When carbon (R-3m) is calculated with HSE06+SOC, the intrinsic a-axis conductivity per unit relaxation time (σ_a/τ) at T = 300 K is 26 ×10¹⁸ per Ω m s, the intrinsic a-axis conductivity per unit relaxation time (σ_a/τ) at T = 600 K is 38 ×10¹⁸ per Ω m s, the intrinsic a-axis conductivity per unit relaxation time (σ_a/τ) at T = 900 K is 49 ×10¹⁸ per Ω m s, the c-axis electrical conductivity per relaxation time σ/τ of the undoped material at 300 K is 2.0 ×10¹⁸ per Ω m s, the c-axis electrical conductivity per relaxation time σ/τ of the undoped material at 600 K is 2.4 ×10¹⁸ per Ω m s and the c-axis electrical conductivity per relaxation time σ/τ of the undoped material at 900 K is 3.0 ×10¹⁸ per Ω m s.
When MnV5O12 (C2) is calculated with r²SCAN+U and HSE06, the wavenumber of the highest-lying longitudinal polar phonon is 946 1/cm.
We ran DFT (r2SCAN) on TaIr7 (Fm-3m) (at 300 K) and found that its median mean free path (MFP) of heat-conducting phonons is 43 nm, its median speed of heat-carrying phonons is 1.9 km/s and its median heat-carrier lifetime is 25 ps.
When Rb2WO4 (C2/m) is calculated with DFT (r2SCAN), the 1D u_rms(Rb) at 0 K is 0.053 angstrom, the 1D u_rms(W) at 0 K is 0.037 angstrom and the 1D u_rms(O) at 0 K is 0.073 angstrom.